Calculated properties

At the HSE06 level, In3GaPAs3 (Cm) (+2% biaxial strain in the (001) plane, other dimensions held) shows a computed band gap of 0.37 eV.